Simulation summary

## tin ditelluride (SnTe2) (space group Ibam)
r²SCAN+rVV10 results
b-axis electron effective mass: 0.25 m0
effective electron mass in the c direction: 0.32 m0
effective electron mass in the a direction: 0.39 m0

## Ni2Te2Y7 (space group Imm2)
DFT (r2SCAN) results
44 component of the elastic stiffness tensor in Voigt notation: 23.1 GPa
55 component of the elastic stiffness tensor in Voigt notation: 30.5 GPa
66 component of the elastic stiffness tensor in Voigt notation: 40.0 GPa

## OPoTl4 (space group P2_1/m)
r²SCAN+rVV10 results
mean Bader effective charge QB of Tl: 0.45 e
mean Bader effective charge QB of Po: -0.63 e
mean Bader effective charge QB of O: -1.17 e

## W3CrB3 (space group Cmcm)
DFT (r2SCAN) results
W 5d projected DOS at the Fermi level (states/eV per W atom): 0.46
Cr 3d projected DOS at the Fermi level (states/eV per Cr atom): 0.94
B 2p projected DOS at the Fermi level (states/eV per B atom): 0.058

## C3Mn7 (space group Pnma)
DFT (r2SCAN) results
mean Bader effective charge QB of Mn: 0.67 e
mean Bader effective charge QB of C: -1.56 e

## AlF6InMn (space group P312)
r²SCAN+U results
Weiss constant θ: 0.21 K

## Tl5Ca3Cl12 (space group P-62m)
r²SCAN+rVV10 results
ħω_p: 1.13 eV
root mean square (RMS) electron velocity on the Fermi surface: 2.47 ×10⁵ m/s
interconnect figure of merit ρλ: 98.4 ×10⁻¹⁶ Ω m²
lowest plasma frequency ωp: 0.64 eV
ωp,max: 1.73 eV
resistivity × MFP along the best axis: 44.0 ×10⁻¹⁶ Ω m²

## TmNiSi2 (space group Cmcm)
DFT (r2SCAN) results
wavelength of the dip in R(λ): 660 nm
reflectance at the local minimum of the reflection spectrum: 45 %